Computed values

Q: What does HSE06 give for S on O's site in monoclinic ZrO2 (P21/c) (charge +1, spin 1/2, on the O site with 3 Zr at a mean 2.09 Å, about C1 symmetry, nucleus: Zr with 6 O at 2.07 to 2.20 Å and 1 S at 2.47 Å, 2.47 Å from the atom with the most spin) (remark: this charge is never the stable one; the isotropic part is numerically unsure by about 3 MHz; the isotropic part lacks core polarization)?
A: The isotropic ⁹¹Zr HFCC is 9.55 MHz.

Task: estimate the DD-PBE0 on HSE06 geometries result for a tungsten-for-hafnium substitution in HfZrO4 (Pc) (polar orthorhombic phase, Hf and Zr in alternate (001) planes, charge +1, spin 1/2, about C1 symmetry, nucleus: Zr with 7 O at 2.02 to 2.27 Å, 3.42 Å from the atom with the most spin) (remark: hardly checked against measurements for such a metal; the isotropic part is numerically unsure by about 3 MHz; the isotropic part lacks core polarization).
Answer: isotropic ⁹¹Zr HFCC -7.05 MHz